Calculations on AlGa2P3 in I-4m2, no. 119 with r2SCAN+D3(BJ) yield an E_form of -0.59 eV atom⁻¹. With WC, we obtain for rock-salt PbTe a calculated E_gap of 0.64 eV. In experiments on PbTe (Fm-3m), the band gap is 0.31 eV (cubic, 298 K). With GW (G₀W₀@PBEsol), we obtain for rorisite (CaClF) (at 4 GPa) a calculated Eg^dir of 8.683 eV. With GGA-PBEsol, we obtain for nickeline (AsNi) (at 15 GPa) a density of states N(E) averaged over approximately EF ± 0.2 eV of 0.466 states/eV per atom, a mean magnitude of the group velocity on the Fermi surface of 6.021 10⁵ m/s, an intraband plasma frequency ωp (isotropic average) of 6.944 eV, an ab-plane unscreened plasma frequency of 6.899 eV, a Drude plasma frequency for light polarized along c of 7.033 eV and an orientationally averaged ρλ figure of merit of 8.003 10⁻¹⁶ Ω m².